## pristine wurtzite ZnO(10-10), surface Zn atom (bonded to 3 O, and to C of the adsorbate; 0.2 Å above the adsorbate-free surface's top heavy atom) beside the adsorbed product of the step AlMe3 → AlMe2* + Me*, adsorbed at an areal density of 0.75/nm²
r²SCAN ΔSCF on r²SCAN+rVV10 geometries results
remark: its lab check passed, but had no case like this; the product may have lower forms
Zn 2p3/2 core-level shift with respect to the substrate line: -0.10 eV
initial-state contribution to the Zn 2p3/2 core-level shift relative to the substrate peak: 0.11 eV
Zn 2p3/2 XPS shift due to final-state effects, measured from the substrate's own peak: -0.21 eV